Simulation summary

CoNiSi2 in Pmn21 by DFT (LDA) → average DOS within approximately ±0.2 eV of the Fermi level 0.322 states/eV per atom
TaWO4 in Cmmm, (100) surface, 10.5 Å film by DFT (PBEsol) (remark: doubtful) → average DOS within approximately ±0.2 eV of the Fermi level 0.459 states/eV per atom
LiFeP in P4/nmm by DFT (r2SCAN) → average DOS within approximately ±0.2 eV of the Fermi level 0.475 states/eV per atom
TiNbO4 in I-4m2 by DFT (r2SCAN) → average DOS within approximately ±0.2 eV of the Fermi level 0.403 states/eV per atom, spin polarisation of the electronic states near the Fermi level 78.09 %, maximum local spin moment 0.407 μB
orthorhombic IrGe(001) surface in Pnma, 12.5 Å thin film by WC (remark: doubtful: the average over energy may be far from the value at the Fermi level itself, and can even change the other way) → average DOS within approximately ±0.2 eV of the Fermi level 0.408 states/eV per atom
hexagonal diamond Sn by DFT (PBE) (remark: doubtful) → average DOS within approximately ±0.2 eV of the Fermi level 0.054 states/eV per atom
trigonal HfWC(11-20) surface in P3m1, 4.6 Å thin film by DFT (PBE) → average DOS within approximately ±0.2 eV of the Fermi level 0.560 states/eV per atom
corundum-type V2O3(0001) surface in R-3c, 7.2 Å thin film by DFT (PBE) → average DOS within approximately ±0.2 eV of the Fermi level 0.555 states/eV per atom, spin polarisation of the electronic states near the Fermi level 89.81 %, maximum local spin moment 1.774 μB
La2Au2SnAs in P-6m2, (11-20) surface, 9.4 Å film by DFT (PBEsol) (remark: doubtful) → average DOS within approximately ±0.2 eV of the Fermi level 0.339 states/eV per atom
orthorhombic CdSn3O4 in Amm2 by DFT (LDA) → average DOS within approximately ±0.2 eV of the Fermi level 0.068 states/eV per atom
tetragonal NiCu2 in I4/mmm by DFT (PBE) (remark: doubtful) → average DOS within approximately ±0.2 eV of the Fermi level 0.622 states/eV per atom
NbWSe4 in Pmn21, sheet, 1 layer by PBE+D3(BJ) → average DOS within approximately ±0.2 eV of the Fermi level 0.454 states/eV per atom